Within r2SCAN+rVV10, an O vacancy at the 180° domain boundary on the (010) plane in polar Pca2₁ HfO<sub>2</sub> (with the tetragonal pattern reversed and the polar layers in register, which is locally Pbca, at -2% biaxial strain across the polar axis, charge +2, defect at (0.25, 0.75, 0.25) of the non-polar parent's cell, 3-fold O site, one defect per 52 Å² of wall, wall moving with oxygen crossing the cation plane) (remark: not checked against measurements) is found to have a domain-wall propagation barrier in the absence of the defect, at equal wall area of 0.739 eV.